Calculated properties

- a Σ5(210) grain boundary in Cu with C in hole 2: LDA (SIESTA, on a learned potential's structure, single-ζ) specific resistance 0.942 fΩ m²
- O2 on the clean (0001) surface of osmium: r2SCAN (our DFT code, free layers: 2, k points: 12, layers: 4) O2 dissociation barrier 0.00 eV, O2 dissociative adsorption energy -5.31 eV, work function before O2 arrives 5.38 eV
- As for Ge in the film (site 5, with 5 Ti, 1 Ge and 1 Si as neighbours) at a contact of amorphous Ti0.33(Si,Ge)0.67 on Si0.5Ge0.5, sample 2: DFT (r2SCAN) volume added by the dopant 0.935 Å³, energy left once the dopant is taken out 2e-05 eV, volume change left once the dopant is taken out, in size 0.038 Å³
- Σ5(210) iridium grain boundary with silicon occupying interstitial position 1: DFT (r2SCAN) segregation energy per defect -1.42 eV, boundary energy 0.25 J/m², excess volume 0.903 Å, specific resistance 0.636 fΩ m²
- P for Si in plane 2 (site 4, with 4 Si as neighbours) at a contact of amorphous Pt0.50Si0.50 on Si, sample 2: r2SCAN (our DFT code, on VASP's structure, k points: 4, spin orbit: False) segregation energy from the bulk -0.89 eV, shift of the electron barrier -0.345 eV
- insertion of In(CH3) into the H3Si–SiH3 bond: CCSD(T) (Psi4, basis: cc-pV(T+d)Z) singlet-triplet gap of the attacker 189.75 kJ/mol
- C hopping along Si⁰-Si²⁺-O at a Si(001)/SiO2 interface, model A (entry 20: Si-Si 2.36 Å, Si-O-Si 139°): hybrid DFT (HSE06) migration barrier 1.51 eV
- O* on Rh_ML/Ir(111) after O2 exposure (1000 L, T = 250 K): kinetic Monte Carlo on the mean of r2SCAN and BEEF-vdW oxygen coverage 0.51 ML
- interfacial Se hop in Si(001)/SiO2 (model B, O-Si⁴⁺-O route around site 21, ∠Si-O-Si 150°/141°): HSE06 (VASP, on relaxed structures, arrangements: 3, test path: True) migration barrier 0.42 eV
- 2-fold supercell of the Σ5(310) molybdenum grain boundary with boron and carbon co-segregated to interstitial sites 1 and 2 respectively: DFT (r2SCAN) segregation energy per defect -2.65 eV, boundary energy -0.86 J/m², excess volume 0.611 Å
- oxygen on a monolayer of Cd on Au(111) at +10% strain: the mean of r2SCAN and BEEF-vdW O adsorption energy at 1/4 ML -1.59 eV, O adsorption energy from 1/4 to 1/2 ML -1.45 eV, O adsorption energy from 1/2 to 1 ML 0.15 eV, change in work function at 1/4 ML 0.37 eV, upright O vibration at 1/4 ML 273 cm⁻¹, energy of swapping the top two layers under oxygen 0.53 eV/atom
- boron diffusion along the Si²⁺–O–Si⁴⁺ bridge (across site 27, ∠Si–O–Si = 161°) in Si(001)/SiO2 interface model A with a net charge of +1: r2SCAN (VASP, relaxed, arrangements: 3) formation energy relative to the atom in crystalline Si and a host with the same charge 1.73 eV